DFT results

With r2SCAN, we obtain for Dy3Ru4Si12 in Cmce, No. 64 a mean Bader charge (Dy) of 1.64 e, a mean Bader charge (Ru) of -1.12 e and a mean Bader charge (Si) of -0.04 e. Calculations on CsRh5Te8 in C2/m, No. 12 with r²SCAN+rVV10 yield a mean Bader charge (Cs) of 0.76 e, a mean Bader charge (Rh) of -0.15 e and a mean Bader charge (Te) of 0.00 e.